| Compound | Symmetry | Case | Theory | Remark | Result |
|---|---|---|---|---|---|
| solid compound Zn(C10H22N2)Cl2 (C10H22N2 denotes the species with SMILES CN(C)C1CCCCC1N(C)C) | - | crystalline molecular solid, P21/c, 4 formula units per primitive unit cell, crystallographic disorder removed in the model | rev-vdW-DF2 | this method missed its lab check on differences between like compounds; this functional's sublimation energies depend on the pseudopotentials | static sublimation energy without vibrational contributions 140.7 kJ mol⁻¹; ΔH_sub(298 K) estimated as ΔE_static − 2RT 135.8 kJ mol⁻¹; crystal dissociation energy into unrelaxed monomers 151.6 kJ mol⁻¹; negative of the monomer deformation energy in the crystal (−E_def) -10.9 kJ mol⁻¹ |
| α-quartz SiO2 | P3221 | C on Si's site, with the pure elements as reservoirs | rev-vdW-DF2 with HSE06 band edges | not checked against measurements | defect formation energy at mid-gap 6.36 eV; most stable charge state with the Fermi level at midgap 0.00 e |
| gaseous NbFCl⁻ | - | triplet, anion of: chlorofluoroniobium | r2SCAN-D4//ωB97X-D3(BJ) | the singlet is spin-contaminated, so the true gap is probably about twice this; a ground state's spin is unsure | singlet energy relative to the triplet (without ZPE) -0.01 eV |
| H-terminated Si(001)-(2×1) with one Ga atom in the nearest equivalent surface site not bonded to the reaction site | - | reaction H* + H* → H2(g) (recombinative desorption) at the two atoms of one dimer (Si-H and Si-H), no H bonded to Ga, surface unit cell of 2.36 nm² | HSE06-D3(BJ)//r2SCAN+rVV10 | not checked against measurements | reaction energy to the separated products 2.15 eV; ΔE(ads. products), pre-desorption reaction energy 2.08 eV; product desorption energy 0.08 eV |
| c-In2O3 | - | indium-vacancy-assisted migration of indium-site zinc, path: the lowest for long-range travel, charge -4 | GGA-PBEsol | the pair may not be bound; not checked against measurements | migration energy 1.86 eV |
| C–S pair (neutral atoms, isolated) | - | most stable electronic state found | scalar-relativistic r2SCAN | - | E(next) − E(lowest) for the electron configurations found at R = 0.07 Å 0.48 eV; E(next) − E(lowest) for the electron configurations found at R = 0.1 Å 0.41 eV; E(next) − E(lowest) for the electron configurations found at R = 0.125 Å 0.27 eV; E(next) − E(lowest) for the electron configurations found at R = 0.7 Å 0.04 eV; E(next) − E(lowest) for the electron configurations found at R = 0.8 Å 0.44 eV |
| Ca–Rb pair (neutral atoms, isolated) | - | for the lowest-energy unrestricted determinant found | scalar-relativistic r2SCAN | - | Nα − Nβ at R = 2 Å 1; Nα − Nβ at R = 2.2 Å 1; Nα − Nβ at R = 2.4 Å 1; Nα − Nβ at R = 2.6 Å 1; Nα − Nβ at R = 2.8 Å 1; Nα − Nβ at R = 3 Å 1 |
| model native oxide of Cu: Cu2O(100), bridging OH coverage 5.6 per nm² | - | reaction [C2H3O2]* + Ru(tmm)(CO)3 → [C2H3O2]Ru(tmm)(CO)2* + CO (Ru(tmm)(CO)3 = tricarbonyl(trimethylenemethane)ruthenium) at a full inhibitor layer of acetic acid (bound by AcOH + OH* → C2H3O2* + H2O; 5.6 per nm²), 1.43 nm² supercell | HSE06-D3(BJ)//r2SCAN+rVV10 | not checked against measurements | adsorbed-product state energy with respect to the isolated reactants 0.78 eV |
| gas-phase ligand-exchange reaction WCl6 + Zn(C2H5)2 → W(C2H5)Cl5 + Zn(C2H5)Cl | - | - | PBE0-D3(BJ)//ωB97X-D3(BJ) (ωB97X-V for some structures) | not checked against measurements | enthalpic barrier at 298 K from infinitely separated reactants along the singlet reaction path 54.7 kJ mol⁻¹ |
| AlMe3 adsorbed on θ-TaN(0001), with a full layer of NH in the places of the next N | - | not dissociated, surface concentration 1.12E14 cm-2 | rev-vdW-DF2 | an idealized termination | length of the shortest adsorbate-to-surface Al-N bond 2.08 Å |
| porous OSG low-k dielectric (SiCOH) with Si:CH3 = 3:2 (represented by Si27C18O45H54) | - | one Kr atom | rev-vdW-DF2 on r2SCAN+rVV10 geometries | not checked against measurements; the glass is a bond-switching model; in some cells what the saddle joins is unconfirmed, or a lower path may be missing, or the top is approximate, as no saddle converged | median permeation activation energy EP (5 cells, maximum along the most favorable pathway through the glass, measured from the free gas) -0.10 eV; median percolation barrier for diffusion through 5 glass cells, each measured from its deepest site 0.15 eV |
| a-In–Ga–Zn–O with cation ratio In:Ga:Zn = 1:3:6 | - | O atom (bonded to 4 Zn; 2.51 Å from the defect) at an O vacancy holding two H (charge 0; as two H on metals; the missing O was bonded to 1 Ga and 3 Zn; nearest metals Ga at 1.9 Å, Zn at 2.0 Å, Zn at 2.0 Å, Zn at 2.3 Å and Ga at 3.4 Å) | HSE06 on r2SCAN geometries | such values missed their lab check; a learned potential made the glass | electric quadrupole coupling constant C_Q of the O-17 nucleus -3.12 MHz |
| Si–Si oxidation reaction between the HO2⁻ anion and the Si(SiH3)2F–SiH3 molecular cluster model of silicon in water | - | with 3 extra water molecules treated explicitly, 1 mol L⁻¹ etchant, oxidation via a multistep mechanism | DLPNO-CCSD(T)/CBS//B3LYP-D4 plus ωB97M-V/SMD solvation | this method missed its lab check; the change with temperature is unreliable; rough, as its top isn't a saddle | log10 of the reaction rate per bond in 1/s from the Eyring equation at 80 °C with 1 M etchant 6.8 |
| the aqueous reaction H2O2 + GeH(OH)2(GeH3) → H2O + Ge(OH)3(GeH3) | - | undissociated molecules at 1 mol/L in pure water, no explicit solvent | PBE0-D3(BJ)/SMD//B3LYP-D4 | checked against only a few measurements | Gibbs free energy change for the reaction at 25 °C -378.7 kJ mol⁻¹ |
| reaction (MeCp)* → cyclo[C(CH2)CHCHCHCH]* + H* on Pt(111) | - | - | RPBE//rev-vdW-DF2 | not checked against measurements | reaction energy with each species adsorbed separately -0.11 eV |
| gas-phase reaction GaEt3 + NH3 → GaEt2(NH2) + C2H6 | - | - | PBE0-D3(BJ) | not checked against measurements | molar enthalpy of reaction, Δ_rH_m, at 298 K -67.8 kJ mol⁻¹; reaction entropy at 298 K and 1 bar -2 J/(mol K) |
| interstitial F in amorphous In-Ga-Zn oxide (In:Ga:Zn = 2:1:2) | - | at a site where it rests at charge -1 as a fluoride ion, with F bonded to In at 2.12 Å, Zn at 2.39 Å, In at 2.48 Å, Fermi level at the conduction band minimum, against ½F2 | HISS | a learned potential made the glass; not checked against measurements; one site in one model | formation energy at charge -1 -3.91 eV |
| amorphous InGaZnO4 with a low mass density of 4.75 g cm⁻³ | - | H atom (neighbours In at 2.18 Å (which has 5 O); nearest O at 2.67 and 2.68 Å; H at 0.884 Å) at an O vacancy holding two H (charge +1; as H2; the missing O was bonded to 2 In, 1 Ga and 1 Zn; nearest metals Zn at 2.2 Å, Ga at 2.3 Å, In at 2.6 Å, In at 2.6 Å and Ga at 3.2 Å) | r²SCAN | a learned potential made the glass; this form is never the stable one in HSE06 | s-projected atomic spin population (PAW sphere) 0.065 electrons |
| cubic BAs | F-43m | Cr on B's site, charge +1, 2 unpaired electrons, no free-carrier scattering, 1e20 defects/cm³, 300 K, relaxation-time approximation | HSE06 (partly with r2SCAN force constants) + T-matrix and Boltzmann transport | the same calculation in r2SCAN missed its lab check on dopants that give free carriers; leaves out scattering by the defect's spin or reorientation; from a small supercell, whose images affect the defect strongly | frequency below which phonons contribute 50% of κL 3.4 THz; phonon MFP at 50% thermal conductivity accumulation 170 nm |
| the aqueous equilibrium [Cu(NH2OH)(H2O)3]⁺ + NH2OH ⇌ [Cu(NH2OH)2(H2O)]⁺ + 2 H2O | - | ligand, in any protonation state: hydroxylamine | DLPNO-CCSD(T)/CBS//B3LYP-D4 plus ωB97M-V/SMD solvation with no outer waters | the same calculation in ωB97M-V/SMD missed its lab check; the method's mean absolute error on like measurements is 9.5 log units | binding constant expressed as log10 K at 25 °C 6.8 |
| MgF2(110) | - | ligand transfer F* + Si(CH3)4 → CH3* + SiF(CH3)3, which hands CH3 to a top Mg atom (originally bonded to 5 F), 1.58 nm² cell | r2SCAN+rVV10 | - | C-Mg separation at the saddle point (bond formed in the reaction) 2.27 Å; Si-F separation at the saddle point (bond formed in the reaction) 1.93 Å; silicon-carbon distance in the transition-state geometry, for the bond that breaks 2.48 Å; F–Mg distance at the saddle point, shorter of two bonds broken by the reaction 2.07 Å; F–Mg distance at the saddle point, longer of two bonds broken by the reaction 2.07 Å; lower bound on the barrier's imaginary frequency along the reaction coordinate at the transition state 346 cm⁻¹ |
| reaction SiCl2F2(a) → SiClF2(a) + Cl(a) on IrSi(011), Si termination, b < a < c axis convention | - | - | harmonic transition-state theory on rev-vdW-DF2 | this method missed its lab check on barriers | log10 of the forward rate coefficient in s⁻¹ at 200 °C 4.9; log10 of the forward rate coefficient in s⁻¹ at 300 °C 6.2; log10 of the forward rate coefficient in s⁻¹ at 400 °C 7.0; log10 of the reverse reaction rate per site in s⁻¹ at unit coverages and 300 °C -7.5; log10 of the reactive sticking coefficient at 300 °C -7.0 |
| Mo substituting for Al at the Σ5 (310)[001] symmetric tilt grain boundary in CsCl-type NiAl | - | substituting for Al 1.9 Å from the boundary plane, one solute atom per 0.78 nm² | r²SCAN | not checked against measurements | energy change on moving the solute from a substitutional site in bulk NiAl to the segregation site -0.44 eV |
| Al-substituted N site in an a-HfO2 layer stack contacted by TiN(001) electrodes | - | interface 1, 2.6 Å from the electrode's outermost plane, site with 5 Ti neighbours, 8.6×10¹³ per cm² | r²SCAN | one site in one model; the defect moves or rebonds away from this site; includes a wider rearrangement of the stack; only its sign was checked against measurements | change in the barrier to electrons at the gate electrode (positive when the effective work function goes up) -0.09 eV |